DFT results

- In$_2$PAs (P-4m2, no. 115): GGA-PBE lattice constant a 4.292 Å, lattice constant c 6.072 Å
- Pb$_5$SeTe$_4$ (C2/m, no. 12): GGA-PBE lattice constant a 15.23 Å, lattice constant b 4.595 Å, lattice constant c 11.25 Å, density 7.873 g/cm³, mean distance to the nearest neighbour 3.206 Å, β of the conventional cell 119.5 °
- Sc$_2$YN$_3$ (P-3m1, no. 164), O-for-N substitution (next to 3 Sc and 3 Y), 1 in 12: GGA-PBEsol lattice constant a 3.247 Å, lattice constant c 7.953 Å, mean distance from the doped site to its 6 nearest neighbours 2.343 Å, change in volume per atom -0.553 %
- In$_3$Sc$_3$YN$_7$ (R3m, no. 160), O-for-N substitution (site 7 of 7), 14.3% O: GGA-PBEsol lattice constant a 3.270 Å, lattice constant c 57.11 Å, mean distance from the doped site to its 6 nearest neighbours 2.528 Å, change in volume per atom 3.073 %